Calculated properties

Formula	Space group	Theory	Incompressibility [GPa]
monoclinic Br<sub>4</sub>I<sub>2</sub>K<sub>2</sub>Te	C2/m, no. 12	PET-OMAD-S+D3(BJ) (machine-learned potential)	18